DFT results

We ran TASK on r2SCAN+rVV10 geometries on a shorted FeCAP made of (001)-oriented Pca21 Hf₀.₅Zr₀.₅O₂ and W(110) electrodes (8-cation-layer monodomain film, cation-ordered, sharp interfaces, bcc W electrodes strained to the film lattice, 1/6 excess O per terminal cation at the top interface, P referenced to cubic fluorite and directed toward the top electrode) (remark: not checked against measurements) and found that its internal electric field along the film normal (positive along the polarization) is 2.7 MV/cm.
We ran rev-vdW-DF2 on Ti(N(CH3)2)3Cp adsorbed on Si-terminated C54-TiSi2(111) precovered with 8.8 Cl per nm² (1.82 nm² cell) (remark: may include a further rebuilding of the surface) and found that its q_Bader(ads) is 0.29 e, its Δφ on adsorption is -0.82 eV and its highest harmonic wavenumber of the adsorbate is 3154 cm^-1.